At the B3LYP-D4/C-PCM with 12 explicit outer waters level, [Fe(C6H15NO3)(H2O)5]³⁺(aq) (octahedral, sextet, ligand bound by 1 alcohol O, protonated at alcohol O ×2 and amine N; ligand, in any protonation state: triethanolamine) shows a mean Fe–O bond length (alcohol O of the ligand) of 1.868 angstrom, an average Fe–OH₂ bond length of 2.090 angstrom, a number of hydrogen bonds accepted from the solute by outer-shell water molecules of 10 and a number of hydrogen bonds accepted from outer-sphere water molecules of 4.